Computed values

single nickel atom on the (110) face of rhodium | transition-state theory on RPBE with PBEsol's prefactor (remark: the same calculation in r2SCAN+rVV10 missed its lab check on barriers) | jump rate per path in the next-easiest direction after the easiest at 25 °C 1.2e-07 s⁻¹ | jump rate per path in the next-easiest direction after the easiest at 100 °C 0.00090 s⁻¹ | jump rate per path in the next-easiest direction after the easiest at 250 °C 24 s⁻¹ | jump rate per path in the next-easiest direction after the easiest at 400 °C 6700 s⁻¹
α-cristobalite SiO2(101) with 4.9 single silanols per nm², reaction O-Mn(C5H5)* + HCOOH → O-Mn(O2CH)* + CpH (co-reactant's ligand exchange; following O-H* + MnCp2 → O-Mn(C5H5)* + CpH; the grafted Mn is bonded to one O and one OH of the surface), 1.63 nm² cell | transition-state theory on rev-vdW-DF2//r²SCAN+rVV10 (remark: r2SCAN+rVV10 missed its lab check on barriers; the products lie above the transition state; the reference surface isn't in its lowest form; the reference surface relaxed to a lower form; the surface rearranged as it relaxed) | lg(k/s⁻¹), adsorbed state → TS, at 100 °C 9.7 | lg(k/s⁻¹), adsorbed state → TS, at 200 °C 10.4 | lg(k/s⁻¹), adsorbed state → TS, at 300 °C 10.9 | lg(k/s⁻¹), adsorbed state → TS, at 400 °C 11.2
cyclo[CH(CH3)CH2CH2CH2CH2]* on Si-terminated HfSi(210) (b < c < a setting) | optB88-vdW//rev-vdW-DF2 (remark: the same calculation in rev-vdW-DF2 missed its lab check on binding energies) | ΔG_ads (harmonic approximation, 200 °C, 10 Pa) 0.48 eV | ΔG_ads (harmonic approximation, 300 °C, 10 Pa) 0.73 eV | ΔG_ads (harmonic approximation, 400 °C, 10 Pa) 0.98 eV
P on Si's site with added H near the interface of HfO2 on Si(001), 0.4 Å into the Si from interface 1, the upper (001) face of Si against HfO2 | HSE06 (remark: one site in one model; the passivant doesn't stay bonded at the defect) | net magnetic moment (spin only) in charge state +2 0.00 Bohr magnetons
amorphous gallium-zinc oxide (1:1 Ga:Zn), Ga atom (bonded to 4 O at 1.84 to 1.86 Å), no defects, quench #8 | HSE06 on r²SCAN geometries (remark: such values missed their lab check; a learned potential made the glass) | ⁷¹Ga quadrupolar coupling constant C_Q 8.5 MHz
Mo substituting for Si at the (114)[1-10] symmetric tilt grain boundary in C11b WSi2, substituting for Si 1.9 Å from the boundary plane, one solute atom per 0.82 nm² | r2SCAN (remark: not checked against measurements) | energy of the segregated solute minus that of the solute on a substitutional site in bulk WSi2 -1.34 eV
the reaction IrCp(CO)* → Ir(CO)* + (Cp)* on Ir(211) | harmonic transition-state theory on RPBE//rev-vdW-DF2 (remark: an adsorbate's ring lies on the surface, and has nearly left its metal; the barrier may be far too high, as the top wasn't joined to the reactant; no saddle, as the path falls straight to the products) | base-10 logarithm of the forward reaction rate constant in s⁻¹ at 200 °C 9.7 | base-10 logarithm of the forward reaction rate constant in s⁻¹ at 300 °C 10.3 | base-10 logarithm of the forward reaction rate constant in s⁻¹ at 400 °C 10.7
anatase TiO2(001) ALD starting surface with 4.7 terminal hydroxyls (OH) per nm², reaction O-Ti(OiPr)3* → O-TiH(OiPr)2* + Me2C=O (β-hydride elimination; following O-H* + Ti(OiPr)4 → O-Ti(OiPr)3* + iPrOH; the grafted Ti is bonded to one O and one OH of the surface), surface cell area 1.28 nm² | r²SCAN+rVV10 | Ti-H bond length of the newly formed bond in the product 1.70 angstrom
Si(CH3)(OH)2–OSiH3 + F⁻(aq) (Si–O cleavage, low-k OSG cluster model), no extra explicit waters, [etchant] = 1 mol/L, by an associative mechanism | ωB97M-V/SMD//B3LYP-D4 (remark: this method missed its lab check; with so few waters the separated reactants lie too high, so the etchant seems too reactive) | Gibbs energy change ΔG for forming the prereaction complex from the separated reactants at 25 °C -38.4 kJ mol⁻¹ | Gibbs free energy of the first transition state (Si-F bond formation) relative to the separated reactants at 25 °C -10.3 kJ mol⁻¹ | Gibbs free energy of the intermediate (adduct) relative to the separated reactants at 25 °C -32.9 kJ mol⁻¹ | free energy of the second transition state (Si–O bond breaking) relative to the isolated reactants at 25 °C -4.7 kJ mol⁻¹ | free energy of the product complex with respect to the isolated reactants at 25 °C -29.6 kJ mol⁻¹
rhodium aluminide (space group Pm-3m, #221), vacancy-assisted bismuth migration, substituting for Al, as a complex with a vacant Al site | PBEsol on r²SCAN geometries (remark: not checked against measurements) | vacancy–solute binding energy, positive for attraction 0.80 eV
layered hexagonal (held flat) GaN with Be on 4.17% of the cation sites and Ti on 4.17% of the cation sites, stress-free, one quasi-random Ga44Be2Ti2N48 cell | HSE06 on r²SCAN+rVV10 geometries (remark: this method missed its lab check) | calculated Eg (counting any defect levels) 2.85 eV
HfSiO4 glass, reaction Si-O + HBr → Si-Br + H-O of one molecule with one Si-O bond, in the reaction product of one representative 1.63 Å bond between the attacked Si, bound to 4 O, and the leaving O, bridging 1 Si and 1 Hf at 137° | r²SCAN+rVV10 (remark: a learned potential made the glass; other bonds change too; the molecule splits at another bond first) | Bader charge on the attacked Si atom 3.15 e | net Bader charge on the departing O -1.34 e | Bader effective charge of the Br atom originating from the molecule -0.69 e | q_Bader(transferred H) 0.60 e
intralayer interstitial Fe_i in unsupported monolayer InSe | dielectric-dependent range-separated hybrid r²SCAN (remark: its charges may be different centres; a charge is only barely stable) | charge state with the lowest formation energy at midgap EF 1 e | maximum stable charge state 2 e | lowest accessible stable charge state q -1 e
amorphous indium-zinc oxide (1:3 In:Zn), In atom (bonded to 5 O; 2.87 Å from the defect) at interstitial H (charge -1; as a hydroxyl; nearest metals Zn at 2.5 Å, Zn at 2.6 Å, Zn at 2.7 Å, Zn at 2.7 Å and In at 2.9 Å) | r2SCAN (remark: not checked against measurements; a learned potential made the glass; it may ionize in a larger cell; metals trap two of the electrons, and in HSE06 such forms are almost never as stable as charge +1; includes a lasting rearrangement of the glass; without the cell's charged background, about 0.2 eV higher per unit of positive charge; with the core hole its sign may differ) | In 1s BE shift (initial state only) vs. mean In BE of the defect-free film 0.07 eV | defect-induced initial-state shift in the In 1s binding energy of the same atom 0.00 eV
gas-phase dissociation TeH(NHtBu) → Te(NHtBu) + H | CCSD(T)//ωB97X-D3(BJ) (remark: not checked against measurements) | bond strength (BDE, 0 K) 2.56 eV
O diffusion along the Σ7 (321)[-111] symmetric tilt grain boundary in fcc Cu | PBEsol (remark: the same calculation in r2SCAN missed its lab check) | energy barrier for interstitial oxygen migration parallel to [-111] 0.63 eV | energy barrier for interstitial oxygen migration parallel to [1-45] 0.63 eV